First-principles data

gas-phase reaction PH2(NH2) → PH + NH3 by transition-state theory on CCSD(T)//PBE0-D3(BJ) (remark: not checked against measurements; the products need a change of spin) => base-10 logarithm of the high-pressure limiting rate constant (in s⁻¹) at 200 °C -13.7, base-10 logarithm of the high-pressure limiting rate constant (in s⁻¹) at 300 °C -9.0, base-10 logarithm of the high-pressure limiting rate constant (in s⁻¹) at 400 °C -5.6
In-doped, O-deficient tetragonal HfO₂ (P42/nmc) with In on 6.25% of cation sites and compensating vacancies on 1.56% of O sites, on a (111) polar-phase template at -2% epitaxial strain, in its own energetically favored orientation, one Hf₃₀In₂O₆₃ quasirandom configuration by r2SCAN (remark: the same calculation in r2SCAN+rVV10 missed its lab check; the tetragonal cell is distorted, and is tetragonal only on average) => tr(ε^S)/3 (static, relative) 22.2, static permittivity normal to the film at fixed strain, with its fourfold axis at about 55° to the film's normal 17.3, smallest principal value of εr^S (static) 15.9, middle eigenvalue of the static dielectric tensor at fixed strain 19.5, maximum principal static dielectric constant, strain-clamped 31.1
pyrite-type osmium dioxide, r²SCAN geometry by LAK + Boltzmann transport with a constant relaxation time (remark: the same calculation in r2SCAN missed its lab check on Hall coefficients for a constant mean free path) => ordinary Hall coefficient R0 in the weak-field limit at 295 K (negative for electron-like carriers) 2.20 ×10⁻¹⁰ m³/C
hexagonal zirconium diboride (ZrB₂) (P6/mmm, hexagonal), structure type AlB₂, shear plane (101̄0), shear direction [0001], other σij = 0 by PBEsol (remark: past the peak, where the crystal may have given way) => shear component of the Cauchy stress at an imposed shear strain of 30.6% 31.0 GPa
bare W(110), reaction Hf(NMe2)4 → C8H23HfN4* + H* (by C-H scission; Hf(NMe2)4 = tetrakis(dimethylamido)hafnium) at a full inhibitor layer of diethyl sulfide (bound by Et2S → C2H5S* + C2H5*; 2.7 per nm²), 1.48 nm² cell by rev-vdW-DF2//r2SCAN+rVV10 (remark: not checked against measurements; the inhibitors move aside, over an unknown barrier) => ΔETS (vs. separated reactants) 0.91 eV, energy barrier with respect to the adsorbed state 1.54 eV, change in transition-state energy on inhibition, inhibited minus uninhibited, most favourable site on each surface 3.95 eV, reaction energy before product desorption, relative to the separated reactants 0.21 eV
gas-phase dissociation CoCp2 → CoCp + Cp by B2GP-PLYP-D3(BJ)//ωB97X-D3(BJ) (remark: not checked against measurements; a ground state's spin is unsure) => bond strength (BDE, 0 K) 3.66 eV
H₃PO₄-mediated V–O bond scission in the V₂O₅ model cluster VO(OH)₂-OVO(OH)₂ in water, 1 M etchant, 3 more waters treated explicitly, bond from the metal to the incoming group forms first by LC-ωPBE-D3(BJ)/SMD//B3LYP-D4 (remark: this method missed its lab check; in ωB97M-V/SMD it lies below a neighboring minimum, so is no barrier from that side; includes the metal's uptake of water; the metal may hold too few waters; forms with a further bridge, which can be much lower, were left out) => Gibbs energy ΔG of transition state 2 (transfer of hydrogen) relative to the infinitely separated reactants at 25 °C 28.2 kJ/mol
gaseous Co(EtCp)2, name: bis(ethylcyclopentadienyl)cobalt by ωB97M-V//ωB97X-D3(BJ) => contribution of cobalt 3d atomic orbitals to the molecular orbital that loses an electron on vertical ionization 54 %, contribution of carbon 2p atomic orbitals to the molecular orbital that loses an electron on vertical ionization 45 %, RMS radius of the orbital vacated by vertical ionization 1.7 angstrom
ferroelectric lithium niobate, P_Nb center by r2SCAN with HSE06 band edges (remark: a further charge may be stable) => highest stable charge state 4 e, lowest stable charge state 0.00 e
Nb(110) with 7.3 F per nm² on its terrace, etch step *NbOF2 + *F → NbOF3(g) (the Nb is an adatom, and takes F from the terrace), 1.23 nm² cell by rev-vdW-DF2//r2SCAN+rVV10 (remark: not checked against measurements) => product desorption energy 2.54 eV, E_des (from the most stable adsorbed form found) 2.87 eV
V_O in amorphous In-Ga-O (In:Ga = 1:2 at. ratio), average over sites by DD-PBE0 + transition-state theory with r2SCAN prefactors (remark: a learned potential made the glass; not checked against measurements; only 15 of 32 sites gave a value; in r2SCAN it would probably ionise first at most sites; a larger cell would probably lower r2SCAN's barrier at most sites) => lg(k/s⁻¹) of lowest-barrier vacancy hopping at 100 °C in charge state 0 -9.6, lg(k/s⁻¹) of lowest-barrier vacancy hopping at 250 °C in charge state 0 -3.0, lg(k/s⁻¹) of lowest-barrier vacancy hopping at 400 °C in charge state 0 0.7
NH adsorbed on Ni(111) by rev-vdW-DF2 => d(N_ads–Ni_surf), shortest 1.82 angstrom, d_N–H of the adsorbed species 1.03 angstrom